rhombohedral Li₂MgC₂O₆ in R3̄m; r2SCAN meta-GGA; direction-averaged hole mass m_h (harmonic mean) 1.644 mₑ
D022 TaAl₃, -1.5% biaxial strain in the (100) plane, other dimensions held; DFT (PBEsol) (remark: without LO-TO splitting); highest optical phonon frequency at Γ 375 cm^-1
rhombohedral PbSnSSe in R3m, at 2 GPa; HSE06 hybrid DFT (remark: doubtful: the gap is so narrow that the bands may be crossed or inverted); calculated band gap 0.1 eV
tetragonal ordered BeZn₀.₅Cd₀.₅Se₂ in I4̄; DFT (PBEsol); aggregate compressional wave velocity V_P 4.657 km s⁻¹; polycrystalline transverse sound velocity 2.539 km s⁻¹; elastic Debye temperature θ_D 307.9 K
trigonal MnNi₃Ga₂ in P3̄m1, +1.5% biaxial strain in the (0001) plane; SevenNet-0 (machine-learned potential); lowest optical-branch frequency at the BZ center (negative for an imaginary mode) 65.40 cm^-1
hexagonal Ti₄AlC₂Se in P6̄m2, on the lattice of Ti4GaC2Se; DFT (PBEsol); density of states N(E) averaged over approximately E_F ± 0.2 eV 0.257 states/eV per atom
YPt5As in P4/mmm; r2SCAN meta-GGA; atomic volume 17 Å³ per atom
orthorhombic BeZnSe₂ in Pna2₁, at 1.5 GPa; r2SCAN meta-GGA; ε(0) 8
PbGe3Si in Imm2, +1.5% uniaxial strain along [010]; HSE06 hybrid DFT; density of states N(E) averaged over approximately E_F ± 0.2 eV 0.024 states/eV per atom; ΔE vs. the undeformed cell 1.855 meV atom⁻¹; stress along the uniaxial loading direction (positive for tension) 1.535 GPa
monoclinic ordered Ga₂Se₂.₅S₀.₅ in Cm; Hartree-Fock; bulk modulus K 20 GPa
ZnSiPSb in Cc, +0.75% biaxial strain in the (001) plane; r2SCAN meta-GGA; a-axis length 8.157 Å; lattice constant b 8.162 Å; unit-cell edge length c 6.786 Å; mass density 4.453 g cm⁻³; mean NN distance 2.378 Å; shortest Si–neighbor distance in the first coordination shell 2.284 Å
tetragonal Y₆ZnGeN₈ in P4̄2m; DFT (PBEsol); formation energy from the elements -1.1 eV per atom
tetragonal VMnCd in I4mm; DFT (PBEsol); formation energy from the elements 0.1 eV per atom
PdCd2 in P-3m1; HSE06 hybrid DFT; bulk modulus K 71 GPa
La2GeMoO8 in I-4; HSE06 hybrid DFT; atomic volume 14 Å³ per atom
orthorhombic BaZn in Cmcm; r2SCAN meta-GGA; atomic volume 35 Å³ per atom